Simulation summary

solute Pd atom at the [1-10] symmetric tilt CSL boundary Σ19(331) in FCC Cu, one solute atom per 1.11 nm² | RPBE (remark: the same calculation in r2SCAN missed its lab check) | segregation energy at the most stable site, relative to a substitutional site in bulk Cu (negative = favorable segregation) -0.14 eV
F at the Cu(111)/Ta-terminated rock-salt TaN(111) coincidence interface, one solute atom per 0.72 nm², matched at 13:9 surface cells, rotated by 13.9°, TaN strained by -2.3% and -2.3% | DFT (r2SCAN) (remark: not checked against measurements; an idealized interface, with no sites tried inside the TaN; the partner has distorted) | segregation energy at the most stable site, relative to a substitutional site in bulk Cu (negative = favorable segregation) -1.49 eV